First-principles data

- ScBiO4 (C2/c): PBEsol volume 11.8 Å³ per atom